GW (G₀W₀@r2SCAN) predicts that NdSBr (P2₁/c, #14) (remark: 4f levels left out) has a theoretical band gap E_g of 4.23 eV.
DFT (r2SCAN) predicts that NiPt (P2, #3) has a Ni–Ni nearest-neighbor distance of 2.49 angstrom, a nearest-neighbour bond length d(Ni–Pt) of 2.58 angstrom and a Pt–Pt nearest-neighbor distance of 2.60 angstrom.
DFT (r2SCAN) predicts that Zr₃BiN (Cmcm, #63) has a modulus of elasticity in shear of 53.6 GPa, an elastic modulus (E) of 141 GPa, a Poisson's ratio of 0.32, a density ρ of 8.69 g/cm³, a bulk modulus (K) of 124 GPa and a universal anisotropy factor A_U of 1.4.
DFT (r2SCAN) gives PbAc3Ga5O14 (P321) a m_e* of 0.49 m_e.
DFT (r2SCAN) gives Pm₃Os₂O₁₀ (C2/m, #12) a nearest-neighbour bond length d(Os–O) of 1.90 angstrom and a nearest-neighbour bond length d(Pm–O) of 2.36 angstrom.
r2SCAN+rVV10 predicts that C13H12O4 (P21) has a stiffness coefficient c44 of 4.8 GPa, a stiffness coefficient c55 of 3.9 GPa, a stiffness coefficient c66 of 7.6 GPa, a stiffness coefficient c15 of -1.6 GPa, a stiffness coefficient c25 of -1.2 GPa and a stiffness coefficient c35 of 0.4 GPa.
DFT (r2SCAN) gives BaRu₂In₉ (P6/mmm, #191) a CIE 1976 lightness of 81, a CIE 1976 a* coordinate of -3, a CIE 1976 b* coordinate of 2 and a CIELAB chroma of 4.
DFT (r2SCAN) predicts that MnFe₄Al₃ (P4/mmm, #123) has an imaginary part of the interband dielectric function at 3 eV of 16 and an imaginary part of the interband dielectric function at 5 eV of 12.